{"compound": "(NH4)2S2O8", "space_group": "P21/c, #14", "method": "r2SCAN+rVV10", "average electron effective mass [m0]": 35.00}
{"compound": "Pd2PtB", "space_group": "Pmmn, #59", "method": "DFT (r2SCAN)", "average Pd Bader charge [e]": -0.02, "average Pt Bader charge [e]": -0.41, "average B Bader charge [e]": 0.45}
{"compound": "CsH4F5", "space_group": "I41/a, #88", "method": "DFT (r2SCAN)", "ΔEf [eV/atom]": -2.00}
{"compound": "LaCu9Al4", "space_group": "I4/mcm, #140", "method": "DFT (r2SCAN)", "mean atoms-in-molecules (AIM) basin volume for La [Å^3]": 21.9, "mean atoms-in-molecules (AIM) basin volume for Cu [Å^3]": 15.8, "mean atoms-in-molecules (AIM) basin volume for Al [Å^3]": 8.8}
{"compound": "Sc3Ag4Sn4", "space_group": "Immm, #71", "method": "DFT (r2SCAN)", "average Sc Bader charge [e]": 1.53, "average Ag Bader charge [e]": -0.53, "average Sn Bader charge [e]": -0.62}
{"compound": "TiTa6Nb5", "space_group": "Immm, #71", "method": "DFT (r2SCAN)", "ρλ along the worst axis [×10⁻¹⁶ Ω m²]": 8.13}
{"compound": "Y2FeB", "space_group": "R3m, #160", "method": "r2SCAN+rVV10", "ħω_p (intraband, unscreened) [eV]": 2.51, "minimum Drude plasma frequency over polarization directions [eV]": 1.64, "lowest plasmon energy [eV]": 7.35, "localized surface plasmon resonance quality factor −ε1/ε2 at 633 nm": 0.06, "αs (opaque sample) [%]": 43, "T_vis of a 10 nm film [%]": 26}
{"compound": "K2AgCaBr5", "space_group": "Cmc21, #36", "method": "r2SCAN+rVV10", "Ag–Br nearest-neighbor distance [Å]": 2.58, "Ca–Br nearest-neighbor distance [Å]": 2.87, "K–Br nearest-neighbor distance [Å]": 3.22}
{"compound": "C15H13NO", "space_group": "Cc, #9", "method": "r2SCAN+rVV10", "computed minimum direct energy gap [eV]": 3.28}
{"compound": "La4Y3", "space_group": "Immm", "method": "DFT (r2SCAN)", "volume per atom [Å³ per atom]": 36.5}
{"compound": "LiPd6Pt", "space_group": "Fm-3m", "method": "DFT (r2SCAN)", "volume magnetization μ0M [T]": 0.11, "spin polarization at the Fermi level [%]": -5}
{"compound": "Hf8Fe2Pt", "space_group": "C2/m, #12", "method": "DFT (r2SCAN)", "absolute value of the spin moment μS at the Fe site (SOC included) [μB]": 0.68}